Calculated properties

hybrid DFT (HSE06) predicts that ZnInAlTe4 [I-4] has a calculated E_gap of 1.9 eV.
hybrid DFT (HSE06) predicts that Hf₂N₂S [Immm, #71] has a calculated E_gap of 3.2 eV.